Relaxed structures from a DFT study of interstitial H in amorphous SnO2

They can include metastable forms and reference structures, such as a clean host or a free molecule. Learned potentials proposed many of the starting structures, and made any amorphous part.

A periodic cell (HO104Sn52, charge +1), relaxed in HSE06:
157
Lattice="12.7492 0 0 0 12.7492 0 0 0 12.7492" pbc="T T T"
O 9.674 5.928 0.085
O 1.856 7.744 0.162
Sn 4.067 3.983 0.389
O 5.819 7.64 0.426
O 6.65 0.901 0.466
Sn 1.116 1.341 0.46
O 5.89 4.77 0.498
Sn 8.724 7.694 0.525
Sn 10.185 2.063 0.584
O 0.057 5.981 0.742
O 3.149 2.248 0.773
O 8.528 3.291 0.822
Sn 12.275 10.07 0.783
O 1.61 10.325 0.905
O 11.847 0.928 1.234
O 6.367 11.296 1.182
O 0.616 3.129 1.382
Sn 1.926 6.18 1.533
O 3.806 9.313 1.533
O 7.8 9.198 1.552
Sn 5.806 9.348 1.648
O 9.295 0.675 1.76
O 3.784 5.483 1.821
O 7.791 6.315 1.773
O 10.122 8.195 1.817
O 10.667 10.839 1.799
O 1.979 0.41 1.988
O 10.751 3.511 2.028
Sn 9.197 4.883 2.011
Sn 5.773 6.082 1.985
Sn 7.318 0.052 2.208
Sn 3.889 1.357 2.373
O 5.263 2.771 2.399
O 0.106 9.273 2.599
Sn 2.184 9.498 2.74
Sn 10.88 12.569 2.722
Sn 9.268 9.613 2.909
O 5.226 0.043 2.989
O 2.124 7.439 3.048
Sn 12.429 3.53 3.103
O 5.623 7.749 3.081
O 0.754 5.19 3.173
O 8.279 3.681 3.387
O 8.529 11.555 3.375
O 5.968 10.194 3.475
O 2.967 11.388 3.571
O 9.864 5.684 3.729
O 12.551 11.711 3.736
O 5.688 5.075 3.829
Sn 1.452 0.071 3.916
O 7.417 1.207 3.866
Sn 6.46 3.123 3.968
O 2.922 1.538 4.103
O 0.084 1.691 4.051
O 10.318 0.541 4.507
O 8.215 8.786 4.492
Sn 12.436 9.646 4.533
O 10.469 9.85 4.531
Sn 4.805 11.462 4.492
O 1.737 9.573 4.735
O 11.385 3.627 4.788
O 2.792 4.741 4.845
Sn 1.433 6.22 4.783
Sn 6.235 8.659 4.82
Sn 9.388 4.29 5.045
O 12.695 7.625 5.037
Sn 8.411 0.005 5.205
Sn 4.451 5.62 5.359
O 5.19 2.418 5.47
O 4.57 9.672 5.492
O 3.062 7.168 5.598
O 6.655 11.634 5.554
Sn 11.527 1.76 5.674
O 7.341 3.984 5.704
O 1.668 0.214 5.918
Sn 3.408 1.51 6.035
O 5.746 7.056 5.986
O 9.572 2.411 6.074
Sn 9.12 9.5 6.22
O 4.396 12.536 6.201
Sn 2.899 9.014 6.397
O 12.478 9.901 6.549
O 9.204 11.435 6.536
O 0.44 5.718 6.637
O 10.313 7.902 6.556
O 7.433 1.148 6.705
O 7.093 9.1 6.731
H 7.325 5.937 6.843
O 11.928 0.13 6.959
O 4.868 4.577 7.043
O 9.82 5.01 6.957
Sn 12.455 7.772 7.024
Sn 6.311 2.957 7.114
O 2.603 2.763 7.216
Sn 6.167 12.488 7.315
O 11.779 2.845 7.398
O 2.584 10.653 7.39
Sn 0.945 11.657 7.364
O 7.509 6.344 7.71
O 1.555 8.109 7.674
Sn 9.727 3.064 7.964
Sn 6.052 7.895 7.965
O 4.117 8.309 8.045
O 5.236 1.411 8.127
Sn 12.379 4.657 8.13
Sn 9.599 6.796 8.085
O 7.813 3.552 8.371
Sn 3.398 4.051 8.499
O 11.595 6.614 8.472
O 9.082 8.845 8.53
O 9.618 1.202 8.788
O 7.209 11.818 8.844
Sn 11.119 12.554 8.774
O 1.703 0.092 8.913
O 12.499 11.063 8.976
O 1.069 3.754 9.106
O 3.061 5.776 9.177
O 5.422 3.761 9.294
O 10.73 4.07 9.366
Sn 2.678 7.661 9.355
O 6.354 9.226 9.525
Sn 7.063 4.988 9.604
Sn 1.221 1.827 9.832
O 8.945 6.078 9.824
O 6.032 6.683 9.796
Sn 8.18 10.044 9.835
O 9.71 11.503 9.769
O 3.151 2.551 9.896
O 12.208 0.802 10.083
Sn 8.432 0.31 10.207
Sn 4.952 1.775 10.159
O 0.926 7.672 10.156
O 6.942 1.582 10.436
Sn 0.828 11.652 10.656
O 2.158 10.198 10.775
O 4.668 12.725 10.934
O 3.842 8.036 10.997
O 8.022 4.148 11.12
Sn 10.04 4.902 11.121
O 12.042 5.581 11.082
Sn 5.858 8.199 11.238
O 7.695 11.432 11.307
O 7.956 8.487 11.518
O 1.784 0.379 11.605
O 0.813 2.621 11.634
O 9.071 1.427 11.763
O 5.223 2.854 11.853
Sn 0.136 7.276 11.853
O 5.092 10.006 12.113
O 12.274 11.437 12.126
Sn 5.934 11.899 12.114
Sn 7.22 2.633 12.245
O 11.032 3.463 12.151
O 11.639 8.654 12.328
Sn 0.192 4.269 12.429
Sn 2.98 9.393 12.357
O 2.265 4.856 12.624

A periodic cell (HO104Sn52, charge +1), relaxed in r2SCAN:
157
Lattice="12.7492 0 0 0 12.7492 0 0 0 12.7492" pbc="T T T"
O 9.75 5.927 0.106
O 1.813 7.787 0.168
Sn 4.058 4.013 0.309
Sn 1.117 1.334 0.446
O 5.802 7.639 0.387
O 6.602 0.975 0.493
O 5.948 4.686 0.493
Sn 8.841 7.731 0.487
Sn 10.182 2.062 0.57
O 0.045 5.988 0.726
O 3.182 2.277 0.762
O 8.534 3.308 0.817
Sn 12.262 10.041 0.783
O 1.604 10.368 0.912
O 11.854 0.922 1.223
O 6.373 11.331 1.175
O 0.644 3.137 1.367
Sn 1.927 6.208 1.518
O 7.834 9.213 1.502
O 3.814 9.305 1.528
Sn 5.828 9.373 1.603
O 9.293 0.669 1.74
O 7.822 6.349 1.74
O 3.835 5.517 1.769
Sn 5.806 6.143 1.839
O 10.651 10.821 1.783
O 10.158 8.17 1.893
O 2.012 0.435 1.983
Sn 9.214 4.894 2.007
O 10.741 3.48 2.051
Sn 7.341 0.054 2.203
Sn 3.903 1.405 2.389
O 5.247 2.854 2.518
O 0.108 9.231 2.593
Sn 2.192 9.515 2.745
Sn 10.881 12.551 2.712
Sn 9.261 9.613 2.93
O 5.27 0.099 3.009
O 5.658 7.75 3.039
Sn 12.44 3.513 3.093
O 0.706 5.218 3.133
O 2.15 7.443 3.058
O 8.245 3.729 3.401
O 6.013 10.211 3.442
O 8.555 11.562 3.387
O 2.998 11.386 3.529
O 9.87 5.695 3.745
O 12.574 11.695 3.701
Sn 1.478 0.062 3.907
O 7.484 1.186 3.891
O 5.806 5.16 3.88
O 0.11 1.678 4.033
Sn 6.503 2.979 4.049
O 2.951 1.516 4.142
H 6.588 5.534 4.327
O 10.352 0.525 4.504
O 8.233 8.764 4.502
Sn 12.424 9.658 4.527
Sn 4.832 11.467 4.463
O 10.46 9.907 4.559
O 2.802 4.783 4.671
Sn 1.373 6.235 4.75
O 11.417 3.628 4.805
Sn 6.248 8.678 4.804
O 1.729 9.604 4.75
O 12.655 7.64 5.03
Sn 9.405 4.283 5.065
Sn 8.459 0.015 5.268
Sn 4.346 5.686 5.42
O 4.549 9.66 5.431
O 5.161 2.43 5.547
O 6.696 11.615 5.55
O 2.977 7.176 5.636
Sn 11.565 1.739 5.673
O 7.315 3.933 5.715
O 1.663 0.182 5.92
O 5.745 7.045 5.911
Sn 3.402 1.464 6.104
O 9.577 2.36 6.054
O 4.394 12.479 6.184
Sn 9.115 9.504 6.271
Sn 2.906 9.033 6.416
O 10.302 7.868 6.518
O 0.452 5.716 6.622
O 12.466 9.913 6.556
O 9.241 11.456 6.62
O 7.404 1.151 6.74
O 7.068 9.11 6.722
O 11.932 0.089 6.942
O 9.894 4.963 6.97
Sn 12.427 7.781 7.036
O 4.736 4.655 7.062
O 2.519 2.775 7.183
Sn 6.265 2.998 7.208
Sn 6.16 12.451 7.322
O 11.802 2.79 7.415
O 2.619 10.656 7.448
Sn 0.941 11.622 7.361
O 1.538 8.129 7.684
O 7.51 6.344 7.846
Sn 6.096 7.796 7.936
Sn 9.733 3.004 7.965
O 4.138 8.238 8.016
O 5.135 1.334 8.106
Sn 12.316 4.668 8.102
Sn 9.525 6.789 8.06
O 7.857 3.518 8.395
Sn 3.286 4.082 8.495
O 11.562 6.615 8.473
O 9.125 8.905 8.48
Sn 11.088 12.481 8.743
O 9.602 1.143 8.765
O 1.707 0.1 8.885
O 7.202 11.796 8.867
O 12.497 11.013 8.975
O 1.043 3.79 9.086
O 5.461 3.705 9.156
O 3.004 5.766 9.329
O 10.734 4.012 9.379
Sn 2.664 7.681 9.365
Sn 7.127 5.07 9.532
O 6.367 9.183 9.491
Sn 1.174 1.835 9.78
Sn 8.183 10.028 9.848
O 9.715 11.475 9.825
O 3.112 2.568 9.886
O 9.028 6.145 9.898
O 5.915 6.612 9.901
O 12.185 0.756 10.071
Sn 4.911 1.755 10.118
Sn 8.423 0.303 10.222
O 0.885 7.775 10.15
O 6.901 1.553 10.451
Sn 0.806 11.655 10.652
O 2.179 10.229 10.75
O 4.595 12.723 10.945
O 12.069 5.569 11.033
O 3.818 8.065 11.01
O 8.016 4.18 11.096
Sn 10.054 4.893 11.116
Sn 5.851 8.192 11.201
O 7.687 11.44 11.338
O 7.987 8.503 11.493
O 1.791 0.361 11.607
O 0.826 2.618 11.607
O 9.062 1.458 11.746
O 5.184 2.913 11.756
Sn 0.098 7.285 11.831
O 5.122 10.013 12.13
O 12.239 11.402 12.113
Sn 5.917 11.944 12.107
Sn 7.184 2.702 12.234
O 11.052 3.46 12.154
O 11.536 8.616 12.347
Sn 0.206 4.275 12.403
Sn 2.972 9.429 12.354
O 2.266 4.898 12.591

A periodic cell (HO104Sn52, charge +1), relaxed in HSE06:
157
Lattice="12.7492 0 0 0 12.7492 0 0 0 12.7492" pbc="T T T"
O 9.704 5.915 0.106
O 1.867 7.752 0.163
Sn 4.064 3.997 0.332
O 5.777 7.649 0.397
O 6.636 0.944 0.468
Sn 1.112 1.347 0.463
O 5.911 4.716 0.499
Sn 8.773 7.705 0.498
Sn 10.181 2.066 0.574
O 0.076 5.989 0.734
O 3.187 2.271 0.786
O 8.524 3.295 0.809
Sn 12.274 10.059 0.788
O 1.605 10.332 0.912
O 11.847 0.937 1.234
O 6.39 11.316 1.166
O 0.624 3.137 1.38
Sn 1.941 6.192 1.529
O 7.805 9.189 1.531
O 3.809 9.324 1.534
Sn 5.813 9.372 1.615
O 9.299 0.671 1.744
O 7.791 6.325 1.741
O 3.823 5.497 1.804
Sn 5.775 6.152 1.849
O 10.133 8.194 1.828
O 10.666 10.834 1.795
O 1.988 0.452 2.001
O 10.735 3.499 2.035
Sn 9.184 4.877 2.004
Sn 7.343 0.044 2.18
Sn 3.892 1.395 2.406
O 5.243 2.829 2.531
O 0.107 9.27 2.607
Sn 2.183 9.511 2.745
Sn 10.882 12.561 2.714
Sn 9.266 9.607 2.911
O 5.239 0.071 2.984
O 5.648 7.749 3.046
Sn 12.421 3.522 3.098
O 2.127 7.444 3.05
O 0.715 5.202 3.155
O 8.236 3.703 3.397
O 5.97 10.205 3.447
O 8.542 11.549 3.364
O 2.967 11.394 3.551
O 9.816 5.686 3.733
O 12.557 11.715 3.725
Sn 1.457 0.074 3.922
O 7.458 1.159 3.864
O 5.788 5.158 3.889
Sn 6.501 2.961 4.044
O 2.935 1.519 4.144
O 0.093 1.696 4.057
H 6.575 5.52 4.326
O 10.326 0.528 4.501
O 8.214 8.784 4.482
Sn 12.429 9.658 4.539
O 10.465 9.858 4.537
Sn 4.806 11.466 4.466
O 2.805 4.797 4.706
O 1.731 9.588 4.743
O 11.378 3.626 4.781
Sn 1.381 6.236 4.756
Sn 6.234 8.684 4.803
O 12.668 7.64 5.041
Sn 9.384 4.285 5.06
Sn 8.433 12.722 5.224
Sn 4.351 5.692 5.433
O 4.543 9.667 5.445
O 5.174 2.403 5.544
O 6.662 11.616 5.535
O 2.981 7.184 5.628
Sn 11.528 1.754 5.671
O 7.307 3.919 5.696
O 1.665 0.183 5.927
O 5.737 7.054 5.911
Sn 3.404 1.465 6.086
O 9.573 2.395 6.063
Sn 9.109 9.481 6.239
O 4.395 12.493 6.19
Sn 2.898 9.034 6.415
O 10.303 7.88 6.541
O 0.451 5.712 6.622
O 12.481 9.908 6.558
O 9.211 11.419 6.551
O 7.424 1.137 6.695
O 7.074 9.094 6.708
O 11.925 0.12 6.961
O 4.764 4.628 7.044
O 9.844 4.983 6.955
Sn 12.44 7.773 7.036
O 2.575 2.765 7.197
Sn 6.274 2.995 7.192
Sn 6.172 12.47 7.298
O 11.785 2.832 7.388
O 2.593 10.652 7.435
Sn 0.939 11.64 7.377
O 1.547 8.119 7.686
O 7.508 6.365 7.866
Sn 6.103 7.808 7.935
Sn 9.733 3.046 7.96
O 4.147 8.231 8.009
O 5.195 1.348 8.119
Sn 12.35 4.663 8.112
Sn 9.528 6.787 8.059
O 7.846 3.534 8.378
O 11.568 6.602 8.449
Sn 3.347 4.054 8.5
O 9.109 8.904 8.482
O 9.619 1.187 8.779
O 7.209 11.803 8.835
Sn 11.117 12.545 8.775
O 1.694 0.105 8.91
O 12.499 11.06 8.991
O 1.054 3.756 9.082
O 5.464 3.712 9.164
O 3.013 5.746 9.268
Sn 2.691 7.65 9.349
O 10.742 4.043 9.367
Sn 7.133 5.077 9.533
O 6.373 9.177 9.492
Sn 1.204 1.836 9.823
Sn 8.169 10.057 9.797
O 9.713 11.507 9.782
O 3.141 2.554 9.89
O 9.037 6.132 9.887
O 5.931 6.613 9.913
O 12.202 0.798 10.094
Sn 4.941 1.759 10.127
Sn 8.437 0.31 10.205
O 0.937 7.726 10.16
O 6.928 1.558 10.433
Sn 0.815 11.665 10.67
O 2.17 10.245 10.791
O 4.64 12.734 10.949
O 3.833 8.086 10.982
O 8.025 4.169 11.081
Sn 10.06 4.902 11.118
O 12.07 5.578 11.073
Sn 5.859 8.191 11.206
O 7.687 11.437 11.295
O 7.959 8.486 11.515
O 1.777 0.387 11.617
O 0.84 2.637 11.633
O 9.07 1.442 11.75
O 5.214 2.895 11.781
Sn 0.148 7.281 11.842
O 5.119 10.01 12.131
O 12.263 11.432 12.136
Sn 5.935 11.92 12.102
Sn 7.215 2.67 12.207
O 11.047 3.463 12.154
O 11.632 8.639 12.34
Sn 0.198 4.278 12.426
Sn 2.981 9.411 12.356
O 2.278 4.874 12.621

A periodic cell (HO104Sn52, charge +1), relaxed in r2SCAN:
157
Lattice="12.7492 0 0 0 12.7492 0 0 0 12.7492" pbc="T T T"
O 9.752 5.956 0.103
O 1.905 7.704 0.123
Sn 4.121 3.977 0.384
O 5.825 7.638 0.418
O 6.632 0.98 0.488
Sn 1.161 1.317 0.455
O 5.997 4.71 0.537
Sn 8.79 7.732 0.479
Sn 10.2 2.06 0.563
O 3.215 2.198 0.69
O 0.089 5.976 0.707
O 8.577 3.33 0.778
Sn 12.017 9.789 0.885
O 1.467 10.256 0.903
O 11.907 0.947 1.192
O 6.462 11.314 1.166
O 0.706 3.136 1.384
Sn 1.955 6.173 1.526
O 3.788 9.375 1.513
O 10.281 8.456 1.615
O 7.83 9.162 1.581
Sn 5.807 9.374 1.608
O 9.342 0.707 1.786
O 3.842 5.508 1.774
O 7.877 6.39 1.779
O 10.618 10.907 1.904
O 2.043 0.389 1.96
O 10.793 3.498 2.015
Sn 9.249 4.899 1.988
Sn 5.853 6.104 1.966
Sn 7.358 0.102 2.225
Sn 3.921 1.38 2.368
O 5.252 2.832 2.413
O 0.046 9.159 2.662
Sn 2.147 9.515 2.728
Sn 10.996 12.641 2.725
Sn 9.251 9.715 2.932
O 5.285 0.076 2.961
O 2.162 7.453 3.042
Sn 12.464 3.538 3.091
O 5.612 7.778 3.063
O 0.753 5.224 3.166
O 8.298 3.727 3.337
O 6.023 10.239 3.425
O 8.489 11.605 3.438
O 3.011 11.39 3.526
O 9.962 5.689 3.707
O 12.625 11.693 3.709
O 5.781 5.126 3.81
Sn 1.519 0.068 3.898
O 7.451 1.259 3.901
O 0.099 1.667 3.982
Sn 6.485 3.142 3.992
O 2.979 1.541 4.122
Sn 4.848 11.495 4.449
O 10.389 0.533 4.512
O 8.27 8.791 4.487
Sn 12.427 9.677 4.578
O 10.462 9.923 4.57
O 2.841 4.812 4.748
O 1.728 9.634 4.744
O 11.433 3.631 4.802
Sn 1.421 6.254 4.794
Sn 6.287 8.735 4.788
Sn 9.418 4.288 5.028
O 12.694 7.645 5.067
Sn 4.46 5.764 5.234
Sn 8.477 0.08 5.259
O 4.586 9.72 5.439
O 5.198 2.431 5.52
O 6.728 11.631 5.545
O 3.033 7.232 5.612
Sn 11.607 1.763 5.682
O 7.479 3.804 5.689
O 1.675 0.267 5.887
O 5.737 7.18 5.923
Sn 3.414 1.494 6.119
O 9.638 2.312 6.084
O 4.417 12.514 6.159
Sn 9.159 9.541 6.273
Sn 2.927 9.088 6.392
O 10.309 7.878 6.518
O 12.446 9.919 6.593
O 9.303 11.507 6.648
O 0.479 5.752 6.692
O 7.126 9.185 6.724
O 7.442 1.109 6.794
O 5.391 4.825 6.795
H 6.215 5.354 6.777
O 11.974 0.095 6.912
O 9.871 4.972 6.957
O 2.829 3.059 7.055
Sn 12.452 7.795 7.066
Sn 6.341 2.89 7.155
Sn 6.17 12.399 7.324
O 11.856 2.84 7.428
O 2.66 10.733 7.4
Sn 1.012 11.726 7.392
O 1.556 8.239 7.726
O 7.473 6.371 7.835
Sn 6.112 7.888 7.917
Sn 9.754 3.032 7.957
Sn 9.525 6.792 8.046
O 4.193 8.441 8.013
O 5.165 1.277 8.122
Sn 12.368 4.703 8.185
O 7.844 3.518 8.404
O 1.835 0.441 8.524
O 11.554 6.648 8.506
O 9.143 8.899 8.499
O 3.411 5.888 8.562
Sn 11.034 12.415 8.624
Sn 3.174 4.016 8.719
O 9.636 1.157 8.774
O 7.231 11.774 8.872
O 12.547 11.025 8.964
O 5.359 3.685 9.06
O 1.098 3.768 9.161
Sn 2.791 7.625 9.257
O 10.747 4.022 9.381
Sn 7.1 5.073 9.526
O 6.383 9.185 9.518
O 9.741 11.455 9.818
Sn 1.157 1.682 9.863
O 9.01 6.13 9.871
O 5.909 6.607 9.944
Sn 8.196 10.027 9.855
O 3.092 2.483 10.03
O 12.166 0.586 10.057
Sn 4.946 1.745 10.117
O 1.176 6.952 10.062
Sn 8.455 0.304 10.22
O 6.93 1.557 10.441
O 1.818 10.011 10.816
O 3.821 8.12 10.947
Sn 0.441 11.467 10.877
O 4.604 12.742 11.001
O 8.013 4.183 11.08
Sn 10.048 4.899 11.12
O 12.049 5.509 11.051
Sn 5.846 8.192 11.23
O 7.714 11.445 11.336
O 7.982 8.523 11.508
O 1.623 0.204 11.569
O 0.784 2.546 11.626
O 9.078 1.444 11.75
O 5.231 2.97 11.726
Sn 0.253 7.194 11.734
O 11.057 3.442 12.136
O 11.725 8.584 12.067
O 5.097 10.027 12.128
Sn 5.949 11.942 12.126
Sn 7.207 2.708 12.233
O 11.918 11.298 12.325
Sn 0.216 4.239 12.419
Sn 2.92 9.42 12.355
O 2.303 4.824 12.581

A periodic cell (HO104Sn52, charge +1), relaxed in HSE06:
157
Lattice="12.7492 0 0 0 12.7492 0 0 0 12.7492" pbc="T T T"
O 9.735 5.947 0.094
O 1.944 7.672 0.118
Sn 4.125 3.971 0.389
O 5.793 7.647 0.426
O 6.662 0.948 0.461
Sn 1.157 1.338 0.48
O 5.962 4.735 0.533
Sn 8.772 7.721 0.478
Sn 10.199 2.061 0.567
O 3.214 2.211 0.724
O 0.112 5.973 0.724
O 8.57 3.316 0.771
Sn 12.025 9.8 0.892
O 1.466 10.212 0.904
O 11.899 0.955 1.207
O 6.471 11.299 1.155
O 0.681 3.137 1.401
Sn 1.969 6.159 1.536
O 3.784 9.395 1.522
O 10.258 8.472 1.586
O 7.814 9.139 1.59
Sn 5.801 9.368 1.612
O 7.859 6.367 1.75
O 9.344 0.708 1.785
O 3.834 5.487 1.798
O 10.625 10.912 1.906
O 2.025 0.411 1.982
O 10.79 3.517 2
Sn 9.225 4.886 1.985
Sn 5.835 6.108 1.963
Sn 7.349 0.094 2.2
Sn 3.915 1.38 2.383
O 5.261 2.807 2.423
O 0.037 9.189 2.673
Sn 2.133 9.508 2.728
Sn 10.986 12.641 2.729
O 5.253 0.049 2.937
Sn 9.249 9.707 2.91
O 2.138 7.453 3.029
Sn 12.443 3.546 3.102
O 5.61 7.771 3.062
O 0.763 5.204 3.186
O 8.294 3.704 3.335
O 5.975 10.229 3.423
O 8.471 11.589 3.401
O 2.975 11.396 3.55
O 9.911 5.68 3.699
O 12.604 11.712 3.735
O 5.774 5.116 3.797
Sn 1.497 0.079 3.912
O 7.429 1.234 3.871
O 0.086 1.686 4.014
Sn 6.486 3.134 3.984
O 2.967 1.545 4.121
O 10.36 0.538 4.508
O 8.242 8.81 4.462
O 10.463 9.87 4.54
Sn 4.816 11.493 4.45
Sn 12.424 9.663 4.592
O 1.719 9.615 4.736
O 11.395 3.627 4.784
O 2.852 4.821 4.767
Sn 1.432 6.248 4.798
Sn 6.267 8.738 4.78
Sn 9.397 4.289 5.026
O 12.703 7.628 5.074
Sn 8.44 0.03 5.208
Sn 4.474 5.764 5.22
O 4.572 9.723 5.446
O 5.208 2.426 5.514
O 6.675 11.636 5.522
O 3.047 7.236 5.583
Sn 11.566 1.768 5.681
O 7.462 3.804 5.672
O 1.681 0.28 5.895
O 5.74 7.177 5.912
Sn 3.422 1.506 6.091
O 9.631 2.353 6.093
Sn 9.146 9.515 6.229
O 4.41 12.53 6.165
Sn 2.916 9.078 6.383
O 10.286 7.878 6.527
O 9.237 11.462 6.547
O 12.435 9.879 6.602
O 7.452 1.102 6.746
O 0.493 5.736 6.684
O 7.122 9.171 6.704
O 5.364 4.813 6.79
H 6.168 5.365 6.83
O 11.962 0.112 6.947
O 9.827 4.987 6.946
Sn 6.355 2.888 7.14
O 2.862 3.038 7.07
Sn 12.461 7.786 7.061
Sn 6.179 12.418 7.3
O 11.845 2.863 7.403
O 2.623 10.719 7.383
Sn 1.026 11.77 7.413
O 1.575 8.201 7.702
O 7.452 6.383 7.862
Sn 6.114 7.902 7.903
Sn 9.754 3.068 7.954
Sn 9.518 6.79 8.041
O 4.194 8.416 8.003
O 5.219 1.293 8.126
Sn 12.395 4.689 8.168
O 7.84 3.533 8.389
O 11.556 6.625 8.462
O 9.123 8.891 8.502
O 1.829 0.462 8.555
O 3.394 5.87 8.643
Sn 3.211 4.001 8.714
Sn 11.103 12.505 8.713
O 9.659 1.197 8.792
O 7.23 11.775 8.84
O 12.59 11.098 9.005
O 5.371 3.69 9.066
O 1.121 3.753 9.142
Sn 2.795 7.625 9.26
O 10.77 4.044 9.367
Sn 7.11 5.073 9.539
O 6.391 9.163 9.517
Sn 8.185 10.041 9.814
O 9.742 11.486 9.768
Sn 1.197 1.708 9.9
O 9.026 6.108 9.856
O 3.128 2.489 10.033
O 5.927 6.582 9.994
O 12.204 0.651 10.122
Sn 4.979 1.753 10.117
O 1.14 7.082 10.062
Sn 8.464 0.303 10.2
O 6.96 1.563 10.418
O 1.893 10.071 10.844
O 3.834 8.129 10.933
Sn 0.504 11.479 10.916
O 4.657 0 10.986
O 8.038 4.163 11.067
Sn 10.066 4.902 11.117
O 12.071 5.511 11.082
Sn 5.856 8.178 11.235
O 7.715 11.437 11.292
O 7.969 8.511 11.523
O 1.638 0.235 11.605
O 0.82 2.572 11.653
O 5.263 2.942 11.75
O 9.086 1.421 11.752
Sn 0.274 7.189 11.764
O 11.058 3.438 12.134
O 11.772 8.585 12.099
O 5.102 10.018 12.128
Sn 5.963 11.913 12.115
Sn 7.242 2.67 12.205
O 11.955 11.297 12.325
Sn 0.209 4.24 12.447
Sn 2.94 9.394 12.367
O 2.308 4.812 12.607

A periodic cell (HO104Sn52, charge -1), relaxed in r2SCAN:
157
Lattice="12.7492 0 0 0 12.7492 0 0 0 12.7492" pbc="T T T"
O 9.672 5.909 0.064
O 1.802 7.821 0.171
Sn 1.078 1.387 0.444
O 5.895 7.608 0.441
O 6.61 0.964 0.473
Sn 10.186 1.916 0.508
Sn 4.093 3.99 0.47
O 6.027 4.639 0.59
Sn 8.87 7.732 0.561
O 0.054 6.035 0.728
O 3.079 2.274 0.761
O 8.48 3.133 0.794
Sn 12.233 10.042 0.837
O 1.577 10.375 0.945
O 11.882 0.804 1.037
O 6.351 11.347 1.206
O 0.506 3.189 1.379
Sn 1.957 6.254 1.527
O 3.828 9.349 1.518
O 7.878 9.261 1.516
Sn 5.85 9.362 1.622
O 9.336 0.549 1.737
O 3.879 5.606 1.725
Sn 9.168 4.718 1.816
O 7.919 6.346 1.841
O 1.954 0.378 1.946
O 10.704 10.907 1.903
Sn 5.891 6.08 2.002
O 10.155 8.177 2.025
Sn 7.342 0.098 2.211
O 10.521 3.082 2.219
Sn 3.818 1.332 2.362
O 5.132 2.816 2.396
H 10.924 6.48 2.617
O 0.106 9.127 2.592
O 10.773 5.527 2.791
Sn 2.197 9.506 2.757
Sn 11.057 12.715 2.8
O 5.232 0.111 3.037
Sn 12.196 3.859 2.971
Sn 9.263 9.722 2.967
O 0.85 5.287 3.095
O 2.251 7.475 3.071
O 5.695 7.764 3.068
O 8.136 4.019 3.38
O 5.969 10.196 3.465
O 2.974 11.391 3.545
O 8.404 11.569 3.456
O 12.612 11.549 3.726
O 7.45 1.318 3.845
O 12.541 1.376 3.791
O 5.626 5.088 3.825
Sn 1.413 0.043 3.893
Sn 6.391 3.136 3.977
O 2.817 1.569 4.081
O 8.234 8.786 4.509
Sn 12.431 9.596 4.53
Sn 4.806 11.464 4.481
O 10.252 0.498 4.58
O 10.466 9.888 4.603
O 2.779 4.717 4.84
Sn 1.419 6.188 4.82
Sn 6.256 8.666 4.838
O 1.739 9.567 4.767
O 11.797 3.696 4.872
O 12.659 7.583 5.042
Sn 9.134 4.589 5.229
Sn 8.377 0.033 5.254
Sn 4.431 5.638 5.373
O 5.087 2.436 5.506
O 4.568 9.672 5.488
Sn 11.51 1.823 5.604
O 3.034 7.154 5.642
O 6.639 11.626 5.57
O 7.169 3.915 5.736
O 1.626 0.216 5.894
Sn 3.341 1.507 6.028
O 9.582 2.558 6.019
O 5.742 7.061 5.977
O 4.348 12.522 6.173
Sn 9.126 9.501 6.287
Sn 2.923 9.01 6.433
O 10.297 7.853 6.551
O 12.469 9.867 6.561
O 9.176 11.452 6.63
O 7.37 1.158 6.737
O 0.468 5.755 6.707
O 7.095 9.111 6.759
O 11.916 0.059 6.909
O 4.682 4.638 7.092
Sn 12.453 7.787 7.072
O 2.446 2.725 7.202
Sn 6.194 2.984 7.219
O 10.164 4.99 7.336
Sn 0.921 11.643 7.34
Sn 6.112 12.464 7.335
O 11.797 2.716 7.447
O 2.595 10.668 7.412
O 1.576 8.121 7.716
O 7.576 6.359 7.877
Sn 9.756 2.971 8.002
Sn 6.118 7.785 7.96
O 5.109 1.337 8.131
Sn 12.194 4.682 8.088
O 4.158 8.261 8.068
Sn 9.593 6.853 8.186
O 7.867 3.531 8.347
Sn 3.164 4.102 8.459
O 9.163 8.91 8.548
O 11.631 6.751 8.605
O 9.544 1.081 8.69
Sn 11.058 12.447 8.695
O 1.676 0.11 8.881
O 7.135 11.805 8.894
O 12.495 10.997 8.961
O 0.986 3.823 9.054
O 5.479 3.692 9.181
O 2.993 5.76 9.389
Sn 2.684 7.679 9.399
O 10.777 3.803 9.548
Sn 7.141 5.048 9.519
O 6.399 9.155 9.538
Sn 1.102 1.853 9.748
O 9.691 11.459 9.812
O 3.056 2.589 9.867
O 5.939 6.598 9.919
Sn 8.204 9.997 9.925
O 12.136 0.732 10.042
O 9.04 6.125 9.963
Sn 4.858 1.788 10.131
Sn 8.381 0.289 10.178
O 0.928 7.913 10.228
O 6.861 1.553 10.477
Sn 0.797 11.655 10.636
O 2.27 10.324 10.764
O 4.571 0.011 11.002
O 12.068 5.586 11.044
O 7.994 4.154 11.104
Sn 10.059 4.839 11.123
O 3.836 8.057 11.052
Sn 5.874 8.158 11.252
O 7.684 11.446 11.355
O 8.03 8.509 11.541
O 1.716 0.394 11.597
O 9.123 1.419 11.648
O 0.729 2.638 11.578
O 5.109 2.941 11.79
Sn 0.067 7.321 11.84
O 12.207 11.239 12.029
O 5.158 9.997 12.136
Sn 5.912 11.94 12.122
Sn 7.094 2.718 12.22
O 11.007 3.56 12.375
Sn 0.233 4.318 12.405
Sn 2.97 9.448 12.366
O 11.449 8.563 12.458
O 2.275 4.873 12.663
